DFT results

According to rev-vdW-DF2, the band of the O-H stretch of OH bonded to Si and Sn (one mode per cell) at the reacting site before the step Sn-O-H* + HfCl4 → Sn-O-HfCl3* + HCl (earlier: SnCl4 binds at O-H and loses Cl as HCl, then H2O replaces the grafted group's Cl with OH, releasing HCl (three times)) on Q³ α-cristobalite SiO2(101) surface (4.9 SiOH nm⁻²) (lateral cell size 1.6 nm²) (remark: not checked against measurements) has an infrared band strength per cell for out-of-plane polarisation of 9.3 km/mol.